First-principles data

aqueous conversion of [Ba(H2O)9]²⁺ (tricapped trigonal prismatic, singlet) to [Ba(H2O)8]²⁺ (square antiprismatic, singlet), water gained or lost referenced to the liquid by PBE0-D3(BJ)/SMD//B3LYP-D4 with no outer waters (remark: not checked against measurements) => standard Gibbs energy difference (products − reactants) at 25 °C -3.5 kJ/mol
Ir(acac)(CO)2(ads) on Ir(100), acac: acetylacetonate by rev-vdW-DF2 (remark: this method missed its lab check) => energy of adsorption (negative = exothermic) -3.47 eV, formation energy referenced to solid Ir and gas-phase CH4, H2O and H2 6.27 eV
GaF3(01-12) plus one GaF3 unit, reaction GaI2* + F* → GaFI2(g) at the added Ga atom (originally bonded to 6 F), lateral cell area of 2.01 nm² by r²SCAN+rVV10 (remark: not checked against measurements) => desorption energy of the volatile etch product 2.60 eV
Ta2N in #162, chromium substituting for tantalum by PBEsol on r²SCAN geometries (remark: not checked against measurements) => Cr impurity formation energy, referenced to bulk Cr and bulk Ta 1.51 eV
c-BAs, hydrogen at an interstitial site, total spin moment of 0 μB in the +1 charge state and 1 μB in the 0 charge state by HISS (remark: such values missed their lab check) => PL band width W(0 K) for electron capture by the +1 state 0.25 eV, spectral width of the emission at T = 0 K (h⁺ capture, initial q = 0) 0.18 eV
regular O atom near the interface of SiO2 on Si0.75Ge0.25(001) strained to Si, 0.5 Å into the amorphous SiO2 from interface 2, total charge +1, reaction: H in a bond of the channel → H on the interface's O by r²SCAN + harmonic transition-state theory (remark: one path at one site in one model; an end point may not be fully relaxed; the reactants have a lower arrangement; only H's modes are counted; no tunnelling; not checked against measurements) => ratio of forward rate constants for H and D, kf(H)/kf(D), at 125 °C 2.7, ratio of forward rate constants for H and D, kf(H)/kf(D), at 400 °C 1.9
amorphous Ga-Zn oxide (Ga:Zn = 1:5), O atom (bonded to 4 Zn; 2.57 Å from the defect) at an O vacancy holding two H (charge +2; as one H on metal and a hydroxyl; the missing O was bonded to 1 Ga and 3 Zn; nearest metals Ga at 1.7 Å, Zn at 2.1 Å, Zn at 2.1 Å, Zn at 2.3 Å and Zn at 3.4 Å) by r2SCAN (remark: not checked against measurements; a learned potential made the glass; without the cell's charged background, about 0.2 eV higher per unit of positive charge; with the core hole its sign may differ) => initial-state O 1s core-level binding energy shift relative to the O average in the defect-free film 0.02 eV, defect-induced initial-state shift in the O 1s binding energy of the same atom 0.18 eV
aqueous cleavage of the Sn-O bond of Sn(OH)3-OIn(OH)2(H2O) (a cluster model of an oxide of In, Ga, Zn or Sn, such as IGZO or ITO) by water, 3 extra explicit H2O, pure water, hydrolysis reaction by LC-ωPBE-D3(BJ)/SMD//B3LYP-D4 (remark: this method missed its lab check; includes the metal's uptake of water; the metal may hold too few waters; forms with a further bridge, which can be much lower, were left out) => Gibbs energy of activation Δ‡G from separated reactants (tin–oxygen bond cleavage, T = 25 °C) -45.0 kJ/mol, ΔG(separated reactants → product complex) at 25 °C -63.0 kJ/mol
hydroxylated hexagonal La2O3(0001), with 10.0 OH per nm², reaction O-H* + O-ZrCl3* → (O)2ZrCl2* + HCl (later ligand exchange; following O-H* + ZrCl4 → O-ZrCl3* + HCl; the grafted Zr is bonded to one O and two OH of the surface), 1.20 nm² cell by RPBE//r²SCAN+rVV10 (remark: r2SCAN+rVV10 missed its lab check on barriers; a lower path may exist; may be largely strain; other bonds change too; the path ends above the lowest product, and the step's own rise may be far lower) => overall reaction barrier, maximum energy rise from any state to a subsequent state, including product desorption 1.61 eV
SiO2(101) surface in the α-cristobalite phase with a silanol number of 4.9 OH/nm² (single silanols), etch step (*O)SiF3 + HBr(g) → *OH + SiBrF3(g) (HBr breaking the last Si-O back bond; once the site has reacted with 2 HF), periodic slab with a lateral area of 1.63 nm² by transition-state theory on HSE06-D3(BJ)//r²SCAN+rVV10 (remark: r2SCAN+rVV10 missed its lab check on barriers; a higher saddle may lie on the way; the saddle covers only a later part of the step) => log10 of the rate constant in s⁻¹ for reaction from the adsorbed state at 25 °C -10.1, log10 of the rate constant in s⁻¹ for reaction from the adsorbed state at 250 °C -0.1, log10 of the rate constant in s⁻¹ for reaction from the adsorbed state at 600 °C 5.2
cubic Sc2O3 in #206, complex formed by fluorine substituting for oxygen and aluminum substituting for scandium, lowest-energy structure taken separately for each charge by HSE06 (remark: not checked against measurements) => formation enthalpy change ΔHf of the defect (q = +1, EF = E_VBM) at -1.5% hydrostatic volumetric strain -116 meV, formation enthalpy change ΔHf of the defect (q = +1, EF = E_VBM) at +1.5% hydrostatic volumetric strain 106 meV, formation energy relative to the unstrained crystal at -2% biaxial strain in the (001) plane, most stable orientation, defect charge +1, Fermi energy at the valence band edge -144 meV, formation energy relative to the unstrained crystal at +2% biaxial strain in the (001) plane, most stable orientation, defect charge +1, Fermi energy at the valence band edge 176 meV, formation energy at -1% strain under [110] uniaxial stress relative to the unstrained crystal, charge state +1, energetically most favourable orientation, Fermi level at the valence band maximum -50 meV, formation energy at +1% strain under [110] uniaxial stress relative to the unstrained crystal, charge state +1, energetically most favourable orientation, Fermi level at the valence band maximum 24 meV
free-standing wz-AlN(10-10) (bulk space group P6_3mc, thickness of 6 cation layers), 3×2 cell with bare faces: 1 La substituted for Al, 92 Å² cell, dopant layer = outermost cation layer by one-shot HSE06 on r²SCAN+rVV10 orbitals and geometries (remark: not checked against measurements; the k-mesh can miss a band edge) => ionization potential (IP) at the face nearest the dopants 5.27 eV, energy from the valence band maximum to the vacuum level at the far face 6.37 eV, electron affinity (E_vac − EC), near-dopant face 1.61 eV, far-side electron affinity 2.71 eV, calculated band gap (counting any surface states) 3.66 eV
RuAl in #221, substitutional-interstitial Ti-N pair (Ti on the Al site), CsCl prototype, 108-site supercell, pair distance 3.41 Å, 2 common host neighbours, N coordinated by 2 Al and 4 Ru by RPBE on rescaled r²SCAN geometries (remark: not checked against measurements) => Eb (positive if bound) -0.048 eV
interstitial H near the Al2O3/In-terminated InP(001) interface, 1.5 Å into the InP from interface 2, the lower cation-terminated (001) face of InP against Al2O3, bonded to 1 P at charge +1, bonded to 2 In at charge -1 by HSE06 (remark: one site in one model) => net magnetic moment (spin only) in charge state +1 0.00 Bohr magnetons, H–P bond length, the shortest bond of the H atom, in charge state +1 1.417 Å, IAO partial charge on H (charge state +1) 0.00 e
Ru2Al3 in #139, gold substituting for aluminum, most stable of the symmetry-inequivalent sites, chemical-potential limits from the pure elements or the onset of spontaneous vacancies, other compounds neglected by optB86b-vdW on r²SCAN geometries (remark: not checked against measurements) => Au impurity formation energy in the Ru-rich limit, referenced to bulk Au 0.94 eV, Au impurity formation energy in the Al-rich limit, referenced to bulk Au 2.05 eV
baddeleyite-type HfO2, osmium substituting for hafnium, charge +3, spin 1/2, about C1 symmetry, nucleus: Os with 7 O at 1.83 to 2.16 Å, part of the defect and with the most spin by PBEsol on HSE06 geometries => local spin population from Voronoi analysis 0.562 electrons
H interstitial near the amorphous ZrO2/amorphous Al2O3 interface, 4.2 Å from interface 2 in a-ZrO2, bonded to 1 O for q = +1 and to 2 Zr for q = -2 by TASK (remark: one site in one model; the glass itself may hold the carrier; the same calculation in HSE06 missed its lab check) => E(-1/-2) − EV, with EV of amorphous ZrO2 4.37 eV
amorphous In-Ga-Zn-O (In:Ga:Zn = 1:3:6), Ga atom (neighbours O at 1.81, 1.83, 1.86 and 1.94 Å; nearest metal Zn at 3.17 Å; 5.26 Å from the defect) at an O vacancy holding one H (charge 0; as H on metal; the missing O was bonded to 1 Ga and 3 Zn; nearest metals Zn at 1.8 Å, Zn at 2.0 Å, Ga at 2.2 Å, Zn at 2.5 Å and Zn at 3.2 Å) by LAK on r²SCAN geometries (remark: a learned potential made the glass; this form is never the stable one in HSE06) => site-projected s spin magnetisation (PAW sphere) 0.008 electrons, p-projected spin density integrated over the atomic PAW sphere 0.010 electrons, d spin density integrated over the atom's PAW sphere 0.003 electrons
a-InGaO (In:Ga = 1:2), Ga atom (bonded to 4 O; 3.91 Å from the defect) at an O vacancy (charge +2; the missing O was bonded to 1 In and 2 Ga; nearest metals In at 2.1 Å, Ga at 2.2 Å, Ga at 2.4 Å, Ga at 3.0 Å and Ga at 3.7 Å) by r2SCAN (remark: not checked against measurements; a learned potential made the glass; includes a lasting rearrangement of the glass; without the cell's charged background, about 0.2 eV higher per unit of positive charge; with the core hole its sign may differ) => initial-state Ga 1s core-level binding energy shift relative to the Ga average in the defect-free film -0.25 eV, defect-induced initial-state shift in the Ga 1s binding energy of the same atom 0.02 eV
GaN (P63mc) at a doping level of 2.7×10²¹ cm⁻³ (6.25% substitution of Ga by In), periodically repeated neutral dopants, lattice constants fixed at the undoped r2SCAN values, no SOC by r2SCAN (remark: not checked against measurements) => energy shift of the top of the valence band on doping, with the cores of the host atoms lined up 0.071 eV, unfolded spectral weight of the valence band maximum 90 %, atom-projected weight of In at the valence band edge EV 4.5 %, host-core-aligned shift of the conduction band minimum (CBM) with doping -0.067 eV, spectral weight retained by the conduction band edge 99 %, In share of the CB edge 5.1 %
Nb in #229, 1/2⟨111⟩ screw dislocation with an B interstitial, slip vector 1/2⟨111⟩, line sense along ⟨111⟩, one defect per 8.5 Å of dislocation length by r²SCAN on PBEsol geometries (remark: this method missed its lab check in other metals) => segregation energy to the dislocation, sign chosen so that positive means attraction 0.49 eV
a single In adatom on Si(100)-(2×1), with one H on each dimer atom by transition-state theory on rev-vdW-DF2 with r²SCAN+rVV10's prefactor (remark: the same calculation in r2SCAN+rVV10 missed its lab check on barriers) => per-path rate constant for hopping in the lowest-barrier direction at 25 °C 9e+06 s⁻¹, per-path rate constant for hopping in the lowest-barrier direction at 100 °C 8.6e+07 s⁻¹, per-path rate constant for hopping in the lowest-barrier direction at 250 °C 1.1e+09 s⁻¹, per-path rate constant for hopping in the lowest-barrier direction at 400 °C 4.7e+09 s⁻¹
a-InZnO (In:Zn = 1:3), Zn atom (bonded to 4 O; 3.59 Å from the defect) at interstitial H (charge +1; as a hydroxyl; nearest metals Zn at 2.3 Å, Zn at 2.4 Å, In at 2.6 Å, In at 2.8 Å and In at 2.9 Å) by HSE06 on r²SCAN geometries (remark: such values missed their lab check; a learned potential made the glass) => ⁶⁷Zn quadrupolar coupling constant C_Q 22.2 MHz
Ge(100)-2×1 covered by OH and H (one each per dimer), same-side OH arrangement along the dimer row, reaction O-H* + Si2Cl6 → O-Si(SiCl3)Cl2* + HCl (first ligand exchange; SiCl3 = trichlorosilyl), 1.28 nm² slab cell by rev-vdW-DF2//r²SCAN+rVV10 (remark: r2SCAN+rVV10 missed its lab check on barriers; a barrierless path may exist; a lower path may exist) => E_act, greatest rise from an energy minimum to a first-order saddle point 0.30 eV, transition-state energy relative to the separated reactants -0.40 eV, reverse activation energy from the adsorbed products 0.50 eV, overall reaction barrier, maximum energy rise from any state to a subsequent state, including product desorption 0.30 eV